| Formula | Space group | System | Theory | Remark | Result |
|---|---|---|---|---|---|
| amorphous InGaZnO4 of low density (5.53 g/cm³) | - | Ga atom (bonded to 4 O; to 5 O without the defect; 2.45 Å from the defect) at an O vacancy holding one H (charge -1; as H on metal; the missing O was bonded to 1 In, 2 Ga and 1 Zn; nearest metals Ga at 1.8 Å, In at 2.5 Å, Ga at 2.5 Å, Zn at 2.7 Å and Zn at 2.9 Å) | HSE06 on r²SCAN geometries | such values missed their lab check; a learned potential made the glass; it may ionize in a larger cell; metals trap two of the electrons, and in HSE06 such forms are almost never as stable as charge +1; includes a lasting rearrangement of the glass | ⁷¹Ga quadrupole coupling constant (C_Q) 20.5 MHz |
| amorphous SiO2 slab with an areal density of 4.1 OH per nm² | - | etch step (*O)2SiF2 + HF(g) + NH3(g) → (*O)SiF3 + *OH + NH3(g) (HF breaking the Si-O back bond, with NH3 as the proton's relay; once the site has reacted with 1 HF), site with one Si atom initially bonded to two F (1.57, 1.58 Å) and two O (1.59, 1.61 Å), 1.45 nm² surface cell | transition-state theory on RPBE//r²SCAN+rVV10 | r2SCAN+rVV10 missed its lab check on barriers; a higher saddle may lie on the way; one patch of a glass that a learned potential made; one site of one small amorphous model; the products lie above the transition state; the surface is metastable, as it has a lower form | log10 k (k in s⁻¹) at 25 °C, starting from the adsorbed state -0.6; log10 k (k in s⁻¹) at 250 °C, starting from the adsorbed state 5.0; log10 k (k in s⁻¹) at 600 °C, starting from the adsorbed state 7.9 |
| acetone adsorbed on hydroxylated α-Al2O3(0001), with 15.3 bridging OH per nm² | - | non-dissociative adsorption, θ = 0.73 nm⁻² | r²SCAN+rVV10 | - | shortest H···O hydrogen-bond distance (surface O-H donor) 1.93 Å; maximum change in C–O bond length upon adsorption 0.010 Å |
| the gas-phase dissociative ionization e⁻ + SiH3(OMe) → SiH3⁺ + OCH3 + 2 e⁻ | - | - | r²SCAN-D4//ωB97X-D3(BJ) | not checked against measurements | 0 K thermochemical limit for the reaction 12.68 eV |
| indium gallium oxide (amorphous, 2 In per 1 Ga) | - | O atom (bonded to 2 In and 1 Ga; 2.93 Å from the defect) at interstitial H (charge -1; as H on metal; nearest metals In at 1.9 Å, Ga at 2.4 Å, In at 2.6 Å, Ga at 2.9 Å and In at 3.0 Å) | r2SCAN meta-GGA | such values missed their lab check; a learned potential made the glass; usually not the lowest form at this charge | C_Q (e²qQ/h) of ¹⁷O 6.05 MHz; quadrupole asymmetry parameter η 0.44 |
| gas-phase dissociative electron attachment e⁻ + c-C3F6 → C3F5⁻ (SMILES F[C]1C(F)(F)C1(F)F) + F | - | parent molecule: hexafluorocyclopropane | CCSD(T)//ωB97X-D3(BJ) | not checked against measurements | 0 K thermochemical limit for the reaction 2.25 eV |
| gas-phase reaction Al(SiMe3)Cl2 → AlCl2 + SiMe3 | - | - | PBE0-D3(BJ) | - | Al-Si bond distance to the departing ligand in the reactant complex 2.447 Å; Wiberg-Mayer bond order to the leaving group (total) 0.89; relaxed stretching force constant of the bond being broken 131 N/m; atoms-in-molecules (AIM) charge on the leaving ligand in the reactant -0.46 e; unrelaxed electronic dissociation energy 296 kJ/mol |
| gaseous Ni(MeCp)(allyl) | - | - | PBE0-D3(BJ) | - | permanent electric dipole moment 0.45 D; ε_HOMO -5.46 eV; computed HOMO/LUMO gap, ΔEH-L 4.66 eV; zero-point vibrational energy (ZPVE) 479.6 kJ/mol; standard molar entropy at 298 K 417 J/(mol K); wavenumber of the strongest IR-active mode in the harmonic approximation 810 cm^-1 |
| aqueous conversion of [Zr(O2)(H2O)6]²⁺ (distorted dodecahedral, singlet, ligand bound by 2 O) to [Zr(HO2)(OH)(H2O)4]²⁺ (pentagonal bipyramidal, singlet, ligand bound by 1 O and 1 OH, protonated at coordinated O) | - | balanced by liquid water; ligand, in any protonation state: peroxide | r²SCAN-D4/SMD//B3LYP-D4 with no outer waters | not checked against measurements | standard-state Gibbs free energy change (25 °C) 10.7 kJ/mol |
| pristine W(110) | - | reaction Mo(CO)6 → Mo(CO)6* (between the inhibitors) at a full inhibitor layer of (dimethylamino)trimethylsilane (bound by SiMe3(NMe2) → SiC5H14N* + ½ H2; 2.0 per nm²), surface cell area 1.48 nm², p = 10 Pa | transition-state theory on optB88-vdW//r²SCAN+rVV10 | not checked against measurements; from a constrained structure, not a true saddle; the inhibitors move aside, over an unknown barrier; the top may be a constrained point on the way into the layer; with estimated vibrations | log10(k/s⁻¹) from the adsorbed state at 250 °C 8.7 |
| reaction Ru(chd)(CO)* → Ru(CO)* + chd* on Al-terminated RuAl(100) | - | chd: 1,3-cyclohexadiene | rev-vdW-DF2 | this method missed its lab check; only an estimate, as no saddle converged | transition-state energy relative to the adsorbed reactant 1.82 eV |
| gas-phase ion-pair formation e⁻ + Ir(C5Me5) → Ir⁻ + C5Me5⁺ + e⁻ | - | - | ωB97M-V//ωB97X-D3(BJ) | not checked against measurements; a ground state's spin is unsure | 0 K thermochemical limit for the reaction 8.42 eV |
| copper dialuminide | No. 140 | B diffusing interstitially | RPBE on rescaled r²SCAN geometries | not checked against measurements | Em along [001] (no ZPE) 0.28 eV; diffusion barrier along [001] with r2SCAN zero-point correction 0.25 eV |
| Al3Ni2La | No. 63 | r2SCAN-optimized geometry, lattice parameters a > b > c | LAK | - | areal ballistic conductance for transport normal to the (111) plane 0.346 ×10¹⁵ S/m² |
| NiCl2(10-14) with one added NiCl2 unit | - | reaction Ni* + 2 Cl* → NiCl2(g) at the added Ni atom (originally bonded to 4 Cl), 1.44 nm² surface cell | ωB97M-V//r²SCAN+rVV10 | not checked against measurements | E_des of the etch product 1.48 eV |
| zinc blende Ge0.5Si0.5 | No. 216 | Pb(Ge) center, modeled as ordered, uncharged defects at 1E20/cm³ | HSE06 (partly with r²SCAN force constants) + T-matrix and Boltzmann transport | the same calculation in r2SCAN missed its lab check; the real, disordered material conducts heat much less well | κph at T = 200 K 59.6 W/(m K); κph at T = 400 K 36.8 W/(m K); κph at T = 600 K 28.2 W/(m K) |
| hafnium carbide | No. 225 | γ-line for a rigid shift of 1/6[-1-12] on the (111) plane | PBEsol on r²SCAN geometries | not checked against measurements; the energy rises all the way to the end | unstable stacking fault energy γ_usf with relaxation only normal to the slip plane 2921 mJ/m² |
| reaction Ti(N(CH3)2)2Cl2* → Ti(N(CH3)2)Cl2* + N(CH3)2* on Al-terminated γ-TiAl(110) | - | - | harmonic transition-state theory on rev-vdW-DF2 | this method missed its lab check on barriers | log10 of the forward rate constant in s⁻¹ at 200 °C 7.0; log10 of the forward rate constant in s⁻¹ at 300 °C 8.2; log10 of the forward rate constant in s⁻¹ at 400 °C 9.0; log10 of the reverse rate constant in s⁻¹ at 300 °C, per site at unit coverages 6.5; log10 of the reactive sticking probability at 300 °C 0.0 |
| SrTiO3 perovskite | - | (111) epitaxial film at a biaxial misfit strain of -0.5%, P-1 phase | r²SCAN+rVV10 | not checked against measurements; its symmetry isn't settled | relative contribution of O orbitals to the VB edge 0.98; Ti contribution to the conduction band minimum 0.94 |
| β-Si3N4 | P63/m | interstitial Au, charge -2, spin 1/2, about Cs symmetry, nucleus: Si with 4 N at 1.74 to 1.79 Å, 2.92 Å from the atom with the most spin | HSE06 hybrid DFT | this charge is never the stable one | spin density integrated over the atom's Voronoi cell 0.006 electrons; local s-channel spin population (PAW-sphere projection) 0.001 electrons; p contribution to the site's PAW-sphere spin magnetisation -0.001 electrons |
| a-HfO2 functionalized with OH at 6.7 groups/nm² | - | surface Hf atom (bonded to 7 O, and to O of the adsorbate; 3.3 Å below the adsorbate-free surface's top heavy atom) beside reacted MeSO3H (split into CH3O3S (on Hf) and H (on O)), at a coverage of 0.84/nm² | r²SCAN+rVV10 | one small patch, and a learned potential made the glass; other products may be lower | length of the shortest hafnium–oxygen bond 2.07 Å; longest Hf–O bond length 2.47 Å; Hf(surface)-O(adsorbate) bond distance 2.54 Å |
| Cu2YSi2 | No. 139 | monocrystalline with (111) top facet, current flow in the plane of that facet and normal to [1-10], zero surface specularity | r²SCAN + a Boltzmann size-effect model | not checked against measurements; its bulk resistivity comes from a calculation that missed its lab check | film resistivity ρ at t = 5 nm, T = 295 K 22.0 μΩ cm; film resistivity ρ at t = 10 nm, T = 295 K 16.2 μΩ cm; film resistivity ρ at t = 20 nm, T = 295 K 13.0 μΩ cm |
| clean AlN (10-10) facet | - | reaction Sc (adatom) + Al (top layer) → Sc (top layer) + Al (adatom) (incorporation of an adatom), 1.23 nm² surface cell | RPBE//r²SCAN+rVV10 | not checked against measurements | energy of incorporation, negative when favorable -0.49 eV |
| silicon carbide | No. 186 | B on C's site at the Si core of the Frank partial of vacancy type, 4H, 1/4[0001] Burgers vector, ⟨11-20⟩ line, (0001) fault, lowest core configuration found, one defect per 12.3 Å of dislocation line | HSE06 on r²SCAN geometries | the same calculation in r2SCAN missed its lab check in Si | binding energy to the dislocation in charge state -1 (positive = attractive) 1.18 eV; binding energy to the dislocation in charge state 0 (positive = attractive) 1.53 eV |
| gas-phase reaction [GaMe2(NEtMe)]2 → 2 GaMe2(NEtMe) | - | - | PBE0-D3(BJ) | not checked against measurements | enthalpy of dissociation at 298 K 182.1 kJ/mol; reaction entropy at 298 K and 1 bar 244 J/(mol K) |
| aqueous oxidation of the Si-Si bond of Si(BH3⁻)(SiH3)(OH)-SiH3 (a cluster model of silicon with boron) by HO2⁻ | - | 1 M etchant, +3 explicit H2O, multi-step oxidation | ωB97M-V/C-PCM//B3LYP-D4 | this method missed its lab check; continuum solvation is poor at so high a charge | Gibbs energy of activation at 25 °C taken as the largest increase from the reactants or any preceding minimum 55.6 kJ/mol; log10 of the Eyring rate constant per bond (s⁻¹) at 25 °C and 1 M etchant 3.1 |
| Si3H8* dissociation into SiH3SiHSiH3* and H* on the Si-terminated (112) surface of tetragonal MoSi2 with 12.1 preadsorbed O atoms per nm² | - | surface cell area 1.24 nm² | RPBE//rev-vdW-DF2 | the surface itself rearranges; the layer has a lower arrangement that the search missed; may include a further rebuilding of the surface; the reactant is unbound in this method, so this means little | transition-state energy relative to the adsorbed reactant 1.16 eV |
| gaseous V(NEtMe)4 | - | name: tetrakis(ethylmethylamido)vanadium | binary-encounter-Bethe (BEB) theory on Hartree-Fock orbitals with an ωB97M-V threshold | not checked against measurements; Hartree-Fock's electronic state may differ from DFT's | total cross section for ionization by electron impact at 8 eV 0.325 Å²; total cross section for ionization by electron impact at 10 eV 1.08 Å²; total cross section for ionization by electron impact at 12 eV 2.25 Å²; total cross section for ionization by electron impact at 15 eV 5.55 Å²; total cross section for ionization by electron impact at 20 eV 14.8 Å²; total cross section for ionization by electron impact at 30 eV 29.1 Å² |
| gas-phase reaction CH3N(CH3)CH2CHCH2 → HN(CH3)2 + CH2CCH2 | - | - | r²SCAN-D4//PBE0-D3(BJ) | not checked against measurements | ΔrH(298 K) 110.9 kJ/mol |
| Ga2O3 (amorphous) | - | O atom (bonded to 3 Ga; 3.09 Å from the defect) at interstitial H (charge +1; as a hydroxyl; nearest metals Ga at 2.4 Å, Ga at 2.5 Å, Ga at 2.8 Å, Ga at 3.3 Å and Ga at 3.3 Å) | r2SCAN meta-GGA | not checked against measurements; a learned potential made the glass; includes a lasting rearrangement of the glass; without the cell's charged background, about 0.2 eV higher per unit of positive charge; with the core hole its sign may differ | ΔEB(O 1s, initial state) with respect to the pristine-film O average 0.18 eV; O 1s binding energy shift in the initial-state approximation, relative to the same atom without the defect -0.28 eV |
| ordered Hf0.5Zr0.5O2 | No. 7 | C(O) center, ordered phase of the alloy, minimum-energy defect configuration at each q | HSE06 hybrid DFT | the supercell may bias an open shell's anisotropy; a charge isn't stable at this strain; not checked against measurements | ε(+3/+2) − E_VBM at +2% biaxial (001) strain 3.127 eV |
| initially clean bixbyite In2O3(111) after adsorption of 3.4 HBr/nm² | - | removal of one surface atom as InBr3(g), 1.78 nm² surface cell | r²SCAN+rVV10 | not checked against measurements; an upper bound | lowest-energy removal cost among the sites examined, any ligands taken off the surface 5.68 eV |